formula; case; method; remark; C 1s XPS chemical shift from C bound to 3 H and one O in gas-phase hafnium(IV) methoxide [eV]
amorphous SiO2 with 4.1 F per nm²; "C atom (in C4H12HfO4; bonded to 3 H and O; C-O 1.40 Å; one of 3 alike) of reacted Hf(OMe)4 (split into C3H9HfO3 (on O) and CH3O (on Si)), coverage 0.69 per nm²"; HSE06 ΔSCF on r²SCAN+rVV10 geometries; "not checked against measurements; one small patch, and a learned potential made the glass; the surface is metastable, as it has a lower form; other products may be lower"; -0.06